Simulation summary

With B3LYP+SOC, we obtain for hexagonal RbAlPH (P6₃mc) (biaxial ε_∥ = -3%, (0001) plane) (remark: without LO-TO splitting) a highest-frequency Γ mode without LO–TO splitting of 1683 1/cm.